First-principles data

Crystal; Space group; System; Method; Result
rhombohedral HoAgO₂ (holmium silver oxide); R3̄m; -; DFT-r2SCAN; "D_calc 7.82 g/cm^3; energy above the lowest-energy combination of other phases -3 meV atom⁻¹"
tetragonal LaSbSr₃Te₃; P4/mmm; (1 1 0) surface plane; r2SCAN+rVV10; surface formation energy 0.71 J/m2
cubic Li₃LaN₂ (lithium lanthanum nitride); Ia3̄; -; DFT-HSE06; theoretical band gap 2.61 eV
tetragonal BeGe₃Hf₂Se; P4/nmm; -; DFT-r2SCAN; magnetization M 0.00 μB per atom